| compound | symmetry | system | measured | method | remark | result |
|---|---|---|---|---|---|---|
| CaGeO | P4/nmm | - | - | DFT (r2SCAN) | - | calculated density 4.267 g/cm³; nearest-neighbor distance averaged over all atoms 2.449 angstrom; lattice parameter a 3.349 angstrom; c 8.930 angstrom; first-shell ⟨d⟩ at the O site 2.335 angstrom |
| MgBe2ZnSe3S | Cm | - | - | DFT (r2SCAN) | - | calculated density 3.937 g/cm³; nearest-neighbor distance averaged over all atoms 2.266 angstrom; lattice parameter a 7.611 angstrom; lattice constant b 7.554 angstrom; c 5.527 angstrom; conventional unit-cell parameter β 90.32 ° |
| CsNaMgO2 | C2/c | - | - | DFT (r2SCAN) | - | calculated density 4.212 g/cm³; nearest-neighbor distance averaged over all atoms 2.272 angstrom; lattice parameter a 6.571 angstrom; lattice constant b 10.44 angstrom; c 5.578 angstrom; conventional unit-cell parameter β 119.0 ° |
| AgLiPd2Ti2 | Amm2 | - | - | DFT (r2SCAN) | - | calculated density 7.542 g/cm³; nearest-neighbor distance averaged over all atoms 2.651 angstrom; lattice parameter a 4.648 angstrom; lattice constant b 4.674 angstrom; c 8.581 angstrom; average Ti-site bond length (10 nearest neighbors) 2.757 angstrom |
| Pt2Se2ClF3 | P1 | - | - | rVV10 | - | calculated density 7.096 g/cm³; nearest-neighbor distance averaged over all atoms 2.085 angstrom; lattice parameter a 3.752 angstrom; lattice constant b 6.418 angstrom; c 6.548 angstrom |
| Mg2AlNbO6 | Fm-3m | - | - | hybrid DFT (HSE06) | - | calculated density 4.101 g/cm³; nearest-neighbor distance averaged over all atoms 2.013 angstrom; lattice parameter a 7.538 angstrom; average distance from Mg to its 12 nearest neighbors 2.666 angstrom |
| CrHfN3W | P3m1 | - | - | DFT (r2SCAN) | - | calculated density 12.55 g/cm³; nearest-neighbor distance averaged over all atoms 2.126 angstrom; lattice parameter a 2.879 angstrom; c 8.408 angstrom; average Hf-site bond length (6 nearest neighbors) 2.309 angstrom |
| cubic zinc telluride | - | +1.2% [001] uniaxial strain | unstrained ZnTe (zincblende, F-43m): density 5.65 g/cm³ (300 K) | DFT (r2SCAN) | - | calculated density 5.593 g/cm³; nearest-neighbor distance averaged over all atoms 2.650 angstrom; d_min(Te–first shell) 2.650 angstrom; longest Te bond length in the first coordination shell 2.650 angstrom; average lateral strain -0.419 % |
| HfS6Zr2 | P-31m | - | - | r²SCAN+D3(BJ) | - | calculated density 4.516 g/cm³; nearest-neighbor distance averaged over all atoms 2.545 angstrom; lattice parameter a 6.334 angstrom; c 5.855 angstrom; average distance from S to its 3 nearest neighbors 2.555 angstrom |
| zirconium nitride | R3m | - | ZrN (cubic, Fm-3m): density 7.32 g/cm³ (293 K) | DFT (r2SCAN) | - | calculated density 7.112 g/cm³; nearest-neighbor distance averaged over all atoms 2.268 angstrom; lattice parameter a 3.199 angstrom; c 16.64 angstrom; average Zr-site bond length (6 nearest neighbors) 2.311 angstrom |
| Pd2In3 | P-3m1 | +2% uniaxial strain along [11-20] | - | DFT (r2SCAN) | - | calculated density 9.202 g/cm³; nearest-neighbor distance averaged over all atoms 2.745 angstrom; d_min(In–first shell) 2.745 angstrom; longest In bond length in the first coordination shell 3.317 angstrom; average lateral strain -0.633 % |
| Bi3Ni4PTe4 | P3m1 | - | - | r²SCAN+rVV10 | - | calculated density 8.528 g/cm³; nearest-neighbor distance averaged over all atoms 2.460 angstrom; lattice parameter a 7.684 angstrom; c 5.343 angstrom; average distance from P to its 3 nearest neighbors 2.244 angstrom; average distance from Bi to its 3 nearest neighbors 2.669 angstrom |
| In4SnTe7 | P-3m1 | - | - | r²SCAN+rVV10 | - | calculated density 6.498 g/cm³; nearest-neighbor distance averaged over all atoms 2.951 angstrom; lattice parameter a 4.277 angstrom; c 23.73 angstrom; first-shell ⟨d⟩ at the Te site 3.036 angstrom |
| NiCu2 | C2/m | - | - | DFT (r2SCAN) | - | calculated density 9.315 g/cm³; nearest-neighbor distance averaged over all atoms 2.480 angstrom; lattice parameter a 7.851 angstrom; lattice constant b 3.554 angstrom; c 4.986 angstrom; conventional unit-cell parameter β 107.8 ° |
| Ir2MgSc3 | P4/mmm | - | - | DFT (r2SCAN) | - | calculated density 7.744 g/cm³; nearest-neighbor distance averaged over all atoms 2.815 angstrom; lattice parameter a 3.128 angstrom; c 11.91 angstrom; average Ir-site bond length (8 nearest neighbors) 2.771 angstrom |
| Mn7Pd | Fm-3m | (001) biaxial strain, ε = -1% | - | DFT-PBEsol | doubtful | calculated density 9.220 g/cm³; nearest-neighbor distance averaged over all atoms 2.470 angstrom; d_min(Pd–first shell) 2.470 angstrom; longest Pd bond length in the first coordination shell 2.517 angstrom; lattice strain Δd/d_0 of the (001) planes 2.686 % |